r2SCAN+rVV10 run on bare Mo(110), reaction SiH2Cl* → SiH2* + Cl* (further dissociation; following SiH2Cl2 → SiH2Cl* + Cl*; the grafted Si is bonded to three Mo of the surface), 1.12 nm² cell (remark: not checked against measurements) finished: reaction energy = -0.52 eV, best-site reaction energy to the product, among the sites sampled = -0.98 eV
r2SCAN+rVV10//rev-vdW-DF2 run on the reaction ZnF2* → ZnF* + F* on Rh(111) (remark: this method puts whole depositions too far uphill; the slab's lower magnetic state isn't used) finished: reaction energy E_rxn, non-interacting separate adsorbates = -0.06 eV
optB88-vdW//rev-vdW-DF2 run on decomposition CH3CHCH2* → CH2CHCH2* + H* over Ni-terminated δ-Ni2Si(100), indexed with b < a < c (remark: not checked against measurements) finished: reaction energy E_rxn, non-interacting separate adsorbates = 0.30 eV
RPBE//rev-vdW-DF2 run on SiClN(CH3)2* dissociation into N(CH3)2* and SiCl* on the Ni/Si-terminated NiSi(111) surface (remark: not checked against measurements; the surface itself rearranges) finished: reaction energy E_rxn, non-interacting separate adsorbates = -0.59 eV
optB88-vdW//rev-vdW-DF2 run on the reaction chain-C6* → 2 CCC* on Si-terminated NiSi2(111), chain-C6: a chain of bare carbon atoms (remark: not checked against measurements; the surface itself rearranges) finished: reaction energy E_rxn, non-interacting separate adsorbates = 1.54 eV
r2SCAN+rVV10//rev-vdW-DF2 run on decomposition of adsorbed CH2NC to adsorbed CH2 and adsorbed CN on the W(110) surface (remark: not checked against measurements) finished: reaction energy E_rxn, non-interacting separate adsorbates = -1.67 eV
r2SCAN+rVV10 run on otherwise uncovered Si(001)-2×1 surface, one P atom buried just below the reacting site, reaction SiH2Cl* → SiHCl* + H* (decomposition of an adsorbed fragment; the group's H moves to a surface Si atom that is three or more bonds from its site, and its Si atom bonds to a surface Si atom that is two bonds from its site) at the two atoms of one dimer (Si-SiH2Cl and Si-Cl), 2.36 nm² supercell (remark: not checked against measurements; a bare dimer is flat rather than buckled in some state; its electronic state is in doubt) finished: reaction energy = -0.51 eV, best-site reaction energy to the product, among the sites sampled = -1.13 eV
rev-vdW-DF2 run on reaction SiCl2* → SiCl* + Cl* on Ru/Si-terminated CsCl-type RuSi(110) (remark: not checked against measurements) finished: reaction energy E_rxn, non-interacting separate adsorbates = 0.42 eV
optB88-vdW//r2SCAN+rVV10 run on amorphous HfO2 with 6.7 OH per nm², reaction [C4H9S]* + HfCp2Me2 → Me* + [C4H9S]Hf(C5H5)2Me (HfCp2Me2 = bis(cyclopentadienyl)dimethylhafnium) at a full inhibitor layer of butanethiol (bound by BuSH + OH* → C4H9S* + H2O; 3.3 per nm²), less one molecule per cell,, 1.19 nm² cell (remark: not checked against measurements; one patch of a glass that a learned potential made) finished: adsorbed-product state energy with respect to the isolated reactants = 0.14 eV, E(separated products) − E(separated reactants) = 1.54 eV
rev-vdW-DF2 run on reaction Ir(C2H4)2(Cp)* → Ir(cyclo[CCHCHCHCH])(C2H4)2* + H* on Ir(211) (remark: this method puts whole depositions too far uphill) finished: reaction energy E_rxn, non-interacting separate adsorbates = -1.98 eV
optB88-vdW//rev-vdW-DF2 run on dissociation of adsorbed CH3C(C)CH into adsorbed CH2C(C)CH and H on Ru(10-15) (remark: not checked against measurements) finished: reaction energy E_rxn, non-interacting separate adsorbates = 0.32 eV
PBE0-D3(BJ) on r2SCAN+rVV10 geometries run on organosilicate glass (SiCOH) with CH2 as a quarter of its bridges (modelled as Si32C16O48H32), reaction Si-O + H2O → Si-OH + H-O of one molecule with one Si-O bond, at one 1.63 Å bond picked as typical, with the attacked Si bonded to 4 O, and the leaving O to 2 Si at an angle of 144° to the bond (remark: the same calculation in r2SCAN+rVV10 missed its lab check on reaction energies; the glass is a bond-switching model) finished: energy of reaction from the separated gas molecule and glass, negative when energetically favored = 0.67 eV
PBE0-D3(BJ) on r2SCAN+rVV10 geometries run on organosilicate glass (SiCOH) with one methyl group to each Si (modelled as Si22C22O33H66), reaction Si-CH3 + H2 → Si-H + CH4 of one molecule with one Si-CH3 bond, lowest found in a search over such bonds (remark: the same calculation in r2SCAN+rVV10 missed its lab check on reaction energies; the glass is a bond-switching model) finished: reaction energy ΔE (from the isolated molecule and bare glass, byproduct released as gas, negative if favorable) = -0.16 eV
r2SCAN+rVV10//rev-vdW-DF2 run on the reaction Al(CH3)F2* → Al(CH3)F* + F* on Al-terminated RuAl(100) (remark: this method puts whole depositions too far uphill) finished: reaction energy E_rxn, non-interacting separate adsorbates = 1.04 eV
RPBE//rev-vdW-DF2 run on reaction Ti(N(CH3)2)3(NH2)(Cp)* → Ti(N(CH3)2)3(Cp)* + NH2* on N/Ti-terminated TiN(100) (remark: this method puts whole depositions too far uphill) finished: reaction energy E_rxn, non-interacting separate adsorbates = -0.89 eV
r2SCAN+rVV10 run on clean TiSi2(001) with the C54 structure, reaction MoCl5 → MoCl4* + Cl* at a full inhibitor layer of butanethiol (bound by BuSH → C4H9S* + H*; 5.1 per nm²), less one molecule per cell,, surface cell area 1.57 nm² (remark: not checked against measurements; the slab has a lower form) finished: adsorbed-product state energy with respect to the isolated reactants = -1.03 eV